Computed values

The neutral tin vacancy (VSn) in Sn3SSe5 in P31m (27 atoms/cell) was studied in r2SCAN+D3(BJ) (remark: doubtful: the cell, or its vacuum, may be too small for this result), where its avg. 1NN radial relaxation around the defect (+ outward, − inward) equals 0.157 Å and its greatest distance moved by any host atom equals 0.975 Å.
The neutral oxygen vacancy (VO) (site 1 of 5) in LaP3O9 in C2221 (26 atoms/cell) was studied in DFT (r2SCAN), where its avg. 1NN radial relaxation around the defect (+ outward, − inward) equals -0.327 Å and its greatest distance moved by any host atom equals 0.573 Å.
Within DFT (PBE), the neutral antimony vacancy (VSb) (site 3 of 4) in Ga3PSb2 in P3m1 (36 atoms/cell) is found to have an avg. 1NN radial relaxation around the defect (+ outward, − inward) of -0.800 Å and a greatest distance moved by any host atom of 2.966 Å.
The neutral carbon vacancy (VC) (next to 4 Mo and 2 W) in WMoC in P21212 (24 atoms/cell) was studied in DFT (r2SCAN), where its avg. 1NN radial relaxation around the defect (+ outward, − inward) equals -0.052 Å and its greatest distance moved by any host atom equals 0.064 Å.
The neutral iron vacancy (VFe) in L12 Ni3Fe (32 atoms/cell) was studied in DFT (PBE), where its avg. 1NN radial relaxation around the defect (+ outward, − inward) equals -0.019 Å and its greatest distance moved by any host atom equals 0.019 Å.
Within PBE+D3(BJ), the neutral tantalum vacancy (VTa) in TaMoS2Se2 in P-6m2 (24-atom supercell, -3% in-plane biaxial strain, (0001)-oriented in the ordered crystal's frame) is found to have an avg. 1NN radial relaxation around the defect (+ outward, − inward) of -0.039 Å and a greatest distance moved by any host atom of 0.067 Å.
The neutral oxygen vacancy (VO) (site 4 of 4) in Ca3ZnCu2O6 in P2/m (24 atoms/cell) was studied in DFT (PBE), where its avg. 1NN radial relaxation around the defect (+ outward, − inward) equals -0.128 Å and its greatest distance moved by any host atom equals 0.186 Å.
Within DFT (PBEsol), the neutral tin vacancy (VSn) (next to 3 Ge and 1 Si) in ordered Sn0.3Ge0.3Si0.4 in Cm (30 atoms/cell) is found to have an avg. 1NN radial relaxation around the defect (+ outward, − inward) of -0.642 Å and a greatest distance moved by any host atom of 0.687 Å.
The neutral aluminum vacancy (VAl) (site 2 of 3) in InGa2Al3N6 in P3m1 (36 atoms/cell) was studied in DFT (PBE), where its avg. 1NN radial relaxation around the defect (+ outward, − inward) equals 0.357 Å and its greatest distance moved by any host atom equals 0.385 Å.
A neutral copper-on-indium antisite (CuIn) in ordered CuIn0.5Al0.5O2 in P-3m1 (32 atoms/cell) was studied in DFT (PBE), where its avg. 1NN radial relaxation around the defect (+ outward, − inward) equals -0.070 Å and its greatest distance moved by any host atom equals 0.071 Å.
The neutral cadmium vacancy (VCd) (site 1 of 3) in ordered Cd0.75Hg0.25S0.75Se0.25 in P3m1 (32 atoms/cell) was studied in DFT (r2SCAN), where its avg. 1NN radial relaxation around the defect (+ outward, − inward) equals -0.045 Å and its greatest distance moved by any host atom equals 0.221 Å.
A neutral zirconium-on-tin antisite (ZrSn) in Zr6AlSn in Pm-3 (32 atoms/cell) was studied in DFT (r2SCAN), where its avg. 1NN radial relaxation around the defect (+ outward, − inward) equals -0.035 Å and its greatest distance moved by any host atom equals 0.062 Å.